Simulation summary

Within rev-vdW-DF2, orthorhombic WSeTe [Pnma] is found to have a relative energy E<sub>rel</sub> (reference: Pnnm ordering) of 5.297 meV atom⁻¹.